DFT results

| Formula | Case | Method | Result |
|---|---|---|---|
| the fourth intermediate in the aqueous cleavage of the Si-N bond of SiF3-N(SiH3)2 (a cluster model of silicon nitride) by F⁻ with NH4⁺ | 3 further explicit waters, etchant at 1 mol/L, its parts already together, associative path; at this point: adduct | B3LYP-D4/C-PCM | r(Si–N_leaving) 2.051 Å; Si–O bond distance (new bond) 1.736 Å; angle between the newly bound group and the leaving group at the reaction center 90 deg |
| first intermediate in the aqueous cleavage of the Si-N bond of Si(NH2)2F-NHSiH3 (a cluster model of silicon nitride) by water (helped by acetic acid) | 3 further explicit waters, etchant at 1 mol/L, associative path; at this point: adduct | B3LYP-D4/C-PCM | r(Si–N_leaving) 1.721 Å; Si–O bond distance (new bond) 1.875 Å; angle between the newly bound group and the leaving group at the reaction center 89 deg |
| the second transition state in the aqueous cleavage of the Si-N bond of Si(CH2SiH3)(OH)2-NHSiH3 (a cluster model of SiCN) by H3PO4 | 3 further explicit waters, etchant at 1 mol/L, associative path; at this point: Si-N breaks | B3LYP-D4/C-PCM | r(Si–N_leaving) 2.324 Å; modulus of the imaginary frequency ω$_i$ 80 cm^-1 |
| first transition state encountered when HF and H$_3$O⁺ jointly cleave the Si-N bond of Si(NH$_2$)$_3$-N(CH$_3$)SiH$_3$ (a cluster representing SiCN) in aqueous solution | 3 further explicit waters, etchant at 1 mol/L, its parts already together, associative path; at this point: Si-F forms | B3LYP-D4/C-PCM | r(Si–N_leaving) 1.720 Å; modulus of the imaginary frequency ω$_i$ 127 cm^-1; forming Si–F bond distance 2.333 Å; ∠(incoming group···central atom–leaving group) 174 deg |
| fifth transition state in the aqueous cleavage of the Si-N bond of Si(NHSiH3)2F-NHSiH3 (a cluster model of silicon nitride) by HF with H3O⁺ | 3 further explicit waters, etchant at 1 mol/L, its parts already together, associative path; at this point: 2 H transfers | B3LYP-D4/C-PCM | r(Si–N_leaving) 1.828 Å; modulus of the imaginary frequency ω$_i$ 576 cm^-1 |
| the fourth transition state in the aqueous cleavage of the Si-N bond of Si(NH2)2(OH)-NHSiH3 (a cluster model of silicon nitride) by water (helped by H2PO4⁻) | 3 further explicit waters, etchant at 1 mol/L, associative path; at this point: H transfer | B3LYP-D4/C-PCM | r(Si–N_leaving) 1.781 Å; modulus of the imaginary frequency ω$_i$ 656 cm^-1 |
| gaseous Si(NCO)2 | name: bis(isocyanato)silicon | ωB97X-D3(BJ) | r(Si-N) (center to ligand) 1.733 Å; N–Si–N angle 98 deg |
| the first intermediate in the aqueous cleavage of the Si-N bond of Si(NH2)2F-NH2 (a cluster model of silicon nitride) by H3PO4 | 3 further explicit waters, etchant at 1 mol/L, associative path; at this point: adduct | B3LYP-D4/C-PCM | r(Si–N_leaving) 1.989 Å; Si–O bond distance (new bond) 1.706 Å; angle between the newly bound group and the leaving group at the reaction center 84 deg |